First-principles data

compound	symmetry	case	method	result
SrMg2ScAu4	R-3m, rhombohedral	-	DFT (r2SCAN)	unit-cell parameter a 4.689 Å; cell length c 27.00 Å
Mg5Sb	Cmmm	Mn substituting for Mg (site 2 of 3), 1 in 30	DFT (r2SCAN)	unit-cell parameter a 4.384 Å; b-axis length 13.94 Å; cell length c 4.382 Å; mean dopant–neighbour distance over the 12 closest atoms 3.103 Å; per-atom volume change ΔV/V0 -1.083 %
HfW3Mo4N8	Pm, monoclinic	C_N (site 5 of 8), 12.5% C	DFT (r2SCAN)	unit-cell parameter a 5.061 Å; b-axis length 2.890 Å; cell length c 11.36 Å; mean dopant–neighbour distance over the 6 closest atoms 2.184 Å; per-atom volume change ΔV/V0 0.855 %
Hf4AuGeN2	P-6m2, hexagonal	-	DFT (r2SCAN)	unit-cell parameter a 3.245 Å; cell length c 13.59 Å